DFT results

* orthorhombic Al$_3$In$_2$P$_2$As$_3$ (space group Imm2, #44), (100) surface, 8.1 Å film: GGA-PBEsol conduction band minimum below the vacuum level 4.20 eV
* triclinic MoTi$_5$ (space group P-1, #2): WC (remark: doubtful: it includes the strain energy of another functional's geometry) formation enthalpy -0.03 eV atom⁻¹
* monoclinic Ni$_4$PtCo$_2$Fe$_7$ (space group P2/m, #10): r²SCAN lattice constant a 5.911 Å, b-axis length 3.382 Å, lattice constant c 8.291 Å
* monoclinic AlAuPd$_4$ (space group C2/m, #12), neutral gold vacancy, 36-atom cell: GGA-PBEsol density of states N(E) averaged over approximately E$_F$ ± 0.4 eV 0.638 states/eV per atom